First-principles data

Within DFT (r2SCAN), N on Si's site at the C core of the Frank partial of vacancy type in hexagonal carborundum (P6$_{3}$mc, No. 186) (4H polytype, b = 1/4[0001], ξ along ⟨11-20⟩, faulted (0001) plane, lowest-energy core among those searched, 12.3 Å line length per defect) (remark: this method missed its lab check in Si; the clean core has a lower form, which was corrected for) is found to have a binding energy to the dislocation (positive if they attract, Fermi level 0.57 eV above the valence band) of 3.92 eV and a binding energy to the dislocation (positive if they attract, Fermi level 1.74 eV above the valence band) of 4.04 eV.
Within HSE06 on r2SCAN geometries, interstitial Ru at the 90° Shockley partial in cubic elemental silicon (Fd$\bar{3}$m, No. 227) (Burgers vector 1/6⟨112⟩, line along ⟨110⟩, glide plane (111), core structure: glide set, with the single-period reconstruction, one defect per 15.4 Å of line) (remark: the same calculation in r2SCAN missed its lab check) is found to have a binding energy to the dislocation (positive if they attract, Fermi level 0.1 eV above the valence band) of 1.12 eV and a binding energy to the dislocation (positive if they attract, Fermi level 0.98 eV above the valence band) of 1.14 eV.